Calculated properties

Within HSE06, AgBi5Te8 [C2/m] is found to have a calculated least direct gap of 0.41 eV.
Within r2SCAN, Fe₅HV₃ [P4/mmm, #123] is found to have a formation energy of -0.08 eV/atom.
As₃Cd₂I [C2/c, #15] was studied in r²SCAN+rVV10, where its static dielectric constant equals 17.2.
Within r2SCAN, CaLu₂S₄ [C2/m, #12] is found to have a formation energy of -2.38 eV/atom.